Crystal & Symmetry & Functional & Largest atomic moment [μB] & Magnetisation [T] & Size of the spin polarisation at Fermi level [%] & Lead of parallel spins over the best other order [meV per magnetic atom] \\
\hline
Cu₂NiSnS₅ & R3m, rhombohedral & r2SCAN & 0.83 & 0.00 & 0.0 & -4 \\